Simulation summary

Sc2SSe2 (Immm) / WC / calculated bandgap: 0.35 eV